Formula	Symmetry	Case	Functional	Remark	Result
amorphous In-Ga oxide (In:Ga = 1:2)	-	Ga atom (with a share of the trapped electrons; neighbours O at 1.87, 1.88 and 1.92 Å; nearest metal In at 2.54 Å; 1.44 Å from the defect) at an O vacancy (charge 0; the missing O was bonded to 1 In and 2 Ga; nearest metals Ga at 1.4 Å, Ga at 2.0 Å, In at 2.1 Å, Ga at 3.4 Å and Ga at 3.4 Å)	r2SCAN ΔSCF	not checked against measurements; a learned potential made the glass	core-level Ga 2p binding-energy shift (relative to its element's mean in the defect-free film) 0.06 eV
α-Al2O3	R-3c	B substituting for O	DFT-HSE06	-	distance from the B atom to its nearest neighbour, O (charge +1) 1.61 Å; displacement of the B atom from the lattice site (charge +1) 1.04 Å; distance from the B atom to its nearest neighbour, Al (charge 0) 1.98 Å; displacement of the B atom from the lattice site (charge 0) 0.16 Å; distance from the B atom to its nearest neighbour, Al (charge -1) 1.95 Å; displacement of the B atom from the lattice site (charge -1) 0.07 Å
single Co atom on unsupported graphene with a six-carbon hole (one ring) functionalized with H, one per rim atom on all 6 rim atoms	-	where it lands, in a periodic sheet of 72 atoms	r2SCAN+rVV10	-	work function (on the atom's side) 4.09 eV
amorphous InGaZnO4 (cooled at 270 K/ps)	-	Ga atom (bonded to 5 O; 3.59 Å from the defect) at interstitial H (charge -1; as H on metal; nearest metals Zn at 1.6 Å, In at 1.9 Å, Zn at 2.9 Å, In at 3.1 Å and Ga at 3.2 Å)	DFT-r2SCAN	not checked against measurements; a learned potential made the glass; usually not the lowest form at this charge; without the cell's charged background, about 0.2 eV higher per unit of positive charge; with the core hole its sign may differ	initial-state Ga 1s binding-energy shift (relative to its element's mean in the defect-free film) -0.34 eV; initial-state Ga 1s binding-energy shift (relative to the same atom without the defect) -0.01 eV